First-principles data

Compound  Theory  Volume [Å^3/atom]
Heusler ScCu2Al  PBEsol  14